Calculated properties

1. the reaction WBr5(g) + 5/2 BH3(g) → W(s) + 5/2 BHBr2(g) + 5/2 H2(g): CCSD(T) with measured sublimation enthalpies ΔH_rxn(298 K) -3.49 eV
2. gas-to-solid reaction forming one MoSi2(s) from MoCl5(g) and 39/4 SiH2I2(g), with 5/4 SiCl4(g), 13/2 SiHI3(g) and 13/2 H2(g) as by-products: CCSD(T) with measured sublimation enthalpies and rev-vdW-DF2's formation energy of the solid ΔH_rxn(298 K) -6.93 eV